Calculated properties

a mean-field microkinetic model on r2SCAN+rVV10//rev-vdW-DF2 (worse than guessing on published processes) run on AB-type thermal ALD of MoSi2 on silicon-terminated hexagonal MoSi2(10-11) (A = MoO2Cl2, B = SiH3CH3), doses: 10 Pa for 2 s then 100 Pa for 10 s, with 5 s purges (remark: this model missed its lab check; some by-products' volatility is assumed; saturation is unsure, as dense layers rebuild the surface; no growth of MoSi2, with solid C favoured; that may be false, as this functional puts deposition too far uphill) finished: net Mo atom uptake per ALD cycle at 300 °C = 0.00 atoms/nm², net Si atom uptake per ALD cycle at 300 °C = 0.00 atoms/nm², net Mo atom uptake per ALD cycle at 400 °C = 0.00 atoms/nm², net Si atom uptake per ALD cycle at 400 °C = 0.00 atoms/nm²
HSE06 ΔSCF on HSE06+D3(BJ) geometries run on amorphous HfO2 on single-layer MoS2, S atom (bonded to 3 Mo at 2.35 to 2.37 Å; 3.1 Å from the defect's centre; 1.5 Å into the monolayer MoS2 from the other interface) at an S vacancy (charge -2; spin moment 2 μB; 1.5 Å into the monolayer MoS2 from the interface) in a stack (remark: atoms' shifts narrowly missed their lab check; one small model of the interface; the mean of any spin-split line) finished: S 2p core-level shift vs. the average line in pristine monolayer MoS2 = -1.00 eV
r2SCAN-D4//ωB97X-D3(BJ) run on gas-phase abstraction reaction of Br atoms with AlH(CH3)2 to give AlH(CH2)(CH3) and HBr finished: 298 K reaction enthalpy = 28.9 kJ/mol
HSE06 on r2SCAN geometries run on In-Ga-Zn oxide (amorphous, 2:3:1 metal atomic ratio), O atom (bonded to 2 Ga and 1 Zn; 2.64 Å from the defect) at an O vacancy holding two H (charge +2; as one H on metal and a hydroxyl; the missing O was bonded to 1 In, 2 Ga and 1 Zn; nearest metals Ga at 1.8 Å, Ga at 2.3 Å, In at 2.4 Å, Zn at 2.8 Å and Ga at 3.4 Å) (remark: such values missed their lab check; a learned potential made the glass) finished: ¹⁷O quadrupole coupling constant (C_Q) = 4.90 MHz
DFT-r2SCAN run on amorphous In-Ga-Zn oxide (In:Ga:Zn = 1:3:6), Ga atom (with a share of the trapped electrons; neighbours O at 1.86, 1.90, 1.99 and 2.11 Å; nearest metal In at 2.65 Å; 3.57 Å from the defect) at interstitial H (charge -1; as a hydroxyl; nearest metals Zn at 2.6 Å, Zn at 2.6 Å, Zn at 2.6 Å, Ga at 2.7 Å and Zn at 2.7 Å) (remark: such values missed their lab check; a learned potential made the glass; metals trap two of the electrons, and in HSE06 such forms are almost never as stable as charge +1; includes a lasting rearrangement of the glass) finished: ⁷¹Ga quadrupole coupling C_Q (eQV_zz/h) = 10.4 MHz, electric field gradient asymmetry parameter = 0.63
DFT-HSE06 run on bixbyite In2O3, Hf(In)–V(In) complex, charge -1, spin 1/2, on the In site with 6 O at a mean 2.18 Å and the In site with 6 O at a mean 2.19 Å, about C1 symmetry, nucleus: In with 6 O at 2.10 to 2.27 Å, 2.22 Å from the atom with the most spin (remark: this charge is never the stable one; the isotropic part lacks core polarization) finished: principal ¹¹⁵In hyperfine coupling constant of smallest magnitude = -69.0 MHz, intermediate-magnitude principal value of the ¹¹⁵In hyperfine tensor = -70.6 MHz, ¹¹⁵In hyperfine A-tensor eigenvalue with the largest absolute value = -77.6 MHz
DFT-HSE06 run on V_O + 2 H near the a-Hf0.5Zr0.5O2/a-SiO2 interface, 1.2 Å into the amorphous Hf0.5Zr0.5O2 from interface 1 (remark: one site in one model; not checked against measurements) finished: interstitial-H binding energy (positive if bound) relative to 2 separate H_i 4.5 Å into amorphous Hf0.5Zr0.5O2, Fermi energy at the a-Hf0.5Zr0.5O2 CBM = -4.75 eV
PBEsol on rescaled r2SCAN geometries run on hexagonal Ru (ruthenium) [P6₃/mmc], Cl–Cl complex, with each Cl sitting off-centre in its own Ru vacancy,, 96-atom host supercell (remark: the same calculation in r2SCAN missed its lab check on indium's pairs in Cu and Ag; may include binding to the vacancy beside Cl; the two sharing one site, which wasn't tried, may be lower) finished: binding energy of the lowest-energy configuration found (positive = attractive) = 1.091 eV
r2SCAN+rVV10 run on rearranged bare-surface C54-TiSi2(001) with 5.1 O atoms per nm² adsorbed, 1.57 nm² cell (remark: a rebuilt layer, which a real surface needn't reach) finished: q_Si from Bader analysis before modification, averaged over surface Si that will bond to 1 added O = -0.61 e, average Bader charge on surface Si atoms with 1 added O, after surface modification = 0.24 e, mean length of the intact back bonds to Si, Ti before the modification (surface Si bonded to 1 O of the added atoms) = 2.544 Å, mean length of the intact back bonds to Si, Ti after the modification (surface Si bonded to 1 O of the added atoms) = 2.576 Å
DFT-r2SCAN run on non-crystalline In-Ga oxide of metal composition In:Ga = 2:1, In atom (bonded to 5 O at 2.08 to 2.27 Å), defect-free, quenched sample 3 (remark: such values missed their lab check, which had only other elements; a learned potential made the glass) finished: ¹¹⁵In quadrupolar coupling constant C_Q = 337 MHz, electric field gradient asymmetry parameter = 0.11
DFT-r2SCAN run on InGaZnO4 [P2/m], Sn(Ga)–F(i) complex, with its cations ordered, net spin 1 μB at charge +1 and 0 μB at charge 0 (remark: one charge would lose its carrier to a band; from an extrapolated curve; such values missed their lab check) finished: E(q = +1, R_eq of q = 0) − E(q = +1, R_eq of q = +1) = 0.93 eV, S_HR in charge state +1, from the geometry of charge state 0 = 44
DFT-HSE06 run on BN [F-43m], Be on B's site next to Mg on B's site, charge -1, spin 1/2, about Cs symmetry, nucleus: N with 2 B at 1.49 Å, 1 Be at 1.64 Å and 1 Mg at 1.85 Å, with the most spin finished: l = 1 component of the spin population in the atom's PAW sphere = 0.413 electrons
optB88-vdW//rev-vdW-DF2 run on MoF5* → MoF4* + F* on Mo(110) precovered with 10.7 H/nm², 1.12 nm² cell (remark: the same calculation in rev-vdW-DF2 missed its lab check on clean surfaces' barriers) finished: E_TS − E(gas-phase reactant) = -3.03 eV, coverage-induced shift of the transition-state energy from its clean-surface value, both relative to the gas phase = 0.97 eV
r2SCAN+rVV10 run on anatase-type TiO2 with Ti-site co-doping by 1 Zn and 2 Sb per 16 formula units, lowest arrangement found, stress-free, space group C2 (remark: not checked against measurements) finished: fraction of O character at the top of the valence band = 0.77, fraction of Zn character at the top of the valence band = 0.17, fraction of Ti character at the top of the valence band = 0.06, relative contribution of Ti orbitals to the CB edge = 0.97
r2SCAN+rVV10 run on Zn-Ti co-doped wurtzite AlN with 8.33% Zn and 8.33% Ti on the cation sites, (0001) film at +2% biaxial strain, one quasi-random Al40Zn4Ti4N48 cell, uniform polarization reversal through the layered hexagonal structure (remark: not checked against measurements) finished: polarization switching barrier = 221.4 meV per formula unit, reaction energy of polarization switching, E_final − E_initial, without dopant rearrangement = 3.1 meV per formula unit, half the switched polarization along c = 120.4 μC/cm2
DFT-HSE06 run on Zn4SeS3 [P-43m], Ta(i), an ordered alloy, with the pure elements as reservoirs (remark: a lower state may be missing; a hybrid suits this metal reservoir poorly; not checked against measurements) finished: defect formation energy at mid-gap = 3.73 eV, lowest-formation-energy charge state at midgap = 2 e, formation energy E_f of the defect with charge +3 for a Fermi level at the top of the valence band = 0.05 eV, formation energy E_f of the defect with charge +2 for a Fermi level at the top of the valence band = 0.69 eV, formation energy E_f of the defect with charge +1 for a Fermi level at the top of the valence band = 2.89 eV, formation energy E_f of the defect with charge -1 for a Fermi level at the top of the valence band = 8.15 eV
transition-state theory on r2SCAN+rVV10 run on porous organosilicate glass (SiCOH) with two methyl groups to three Si (modelled as Si27C18O45H54), reaction Si-CH3 + CH3OH → Si-OCH3 + CH4 of one molecule with one Si-CH3 bond, at one 1.84 Å bond picked as typical, with the attacked Si bonded to 3 O and 1 C, and the leaving C to 3 H and 1 Si at angles of 109°, 111° and 112° to the bond (remark: not checked against measurements; the glass is a bond-switching model; may be several orders of magnitude too high; no tunnelling or back reaction) finished: log10(k/s⁻¹) at 25 °C, with the molecule already next to the bond = -23.6, lg r at 25 °C (reaction frequency r per bond in s⁻¹, gas uptake equilibrated at 1 bar) = -23.7
rev-vdW-DF2 run on H loss from cyclo[C(O)CCHCHCHCH]* to the surface, giving cyclo[C(O)CCCHCHCH]* + H*, on Ir(100) (remark: not checked against measurements) finished: reaction energy for separately adsorbed reactants and products = -0.07 eV
r2SCAN+rVV10 run on single F atom on free-standing 1L h-BN with a one-ring hexavacancy (remark: r2SCAN+rVV10 missed the one such barrier measured; the top is no saddle, but the path's highest minimum; only between two bound sites, not for getting free; leaving the opening costs more) finished: sheet-crossing barrier E_b referenced to the landing site = 0.00 eV
ωB97X-V run on gas-phase oxidative addition Ru(cymene) + Si2H6 → Ru(cymene)(SiH3)2, cymene: p-cymene finished: Ru Hirshfeld charge (first reactant) = 0.19 e
DFT-r2SCAN run on non-crystalline In-Zn oxide of metal composition In:Zn = 1:5, O atom (bonded to 1 In and 3 Zn; 3.19 Å from the defect) at an O vacancy holding one H (charge +1; as H on metal; the missing O was bonded to 1 In and 3 Zn; nearest metals Zn at 2.1 Å, Zn at 2.2 Å, Zn at 2.4 Å, In at 2.4 Å and Zn at 3.1 Å) (remark: not checked against measurements; a learned potential made the glass; without the cell's charged background, about 0.2 eV higher per unit of positive charge; with the core hole its sign may differ) finished: initial-state ΔBE(O 1s) vs. the O mean in the defect-free film = 0.13 eV, O 1s binding energy shift without final-state effects, relative to the same atom in the absence of the defect = -0.13 eV
DFT-r2SCAN run on wurtzite GaN, Tc substituting for Ga, charge 0, atom: Ga with 4 N at 1.95 to 1.98 Å, 5.0 Å from the defect finished: ground-state partial charge on gallium from Bader analysis = 1.61 e, defect-induced change in the Bader charge on gallium = 0.00 e
ωB97M-V/SMD//B3LYP-D4 run on the aqueous cleavage of the Si-Ge bond of SiH2-Ge on an edge of a ten-atom cage cut from silicon and capped with H, as on a (100) face, with Si elsewhere (a cluster model of SiGe) by F⁻, 3 further explicit waters, etchant at 1 mol/L, associative path (remark: this method missed its lab check; the change with temperature is unreliable; ωB97M-V's barriers for Ge and SiGe are far above those from measured etch rates) finished: Gibbs energy of activation at 80 °C taken as the largest increase from the reactants or any preceding minimum = 96.6 kJ/mol, log10 of the reaction rate per bond in 1/s from the Eyring equation at 80 °C with 1 M etchant = -1.4
G0W0@ωB97X-D3(BJ)//ωB97X-D3(BJ) run on gaseous RhMeF2, name: difluoro(methyl)rhodium (remark: not checked against measurements) finished: BE of occupied level 7 (levels counted from the highest, degeneracies grouped) = 13.3 eV, BE of occupied level 8 (levels counted from the highest, degeneracies grouped) = 13.6 eV, BE of occupied level 9 (levels counted from the highest, degeneracies grouped) = 14.0 eV, BE of occupied level 10 (levels counted from the highest, degeneracies grouped) = 14.4 eV, BE of occupied level 11 (levels counted from the highest, degeneracies grouped) = 14.4 eV, BE of occupied level 12 (levels counted from the highest, degeneracies grouped) = 14.9 eV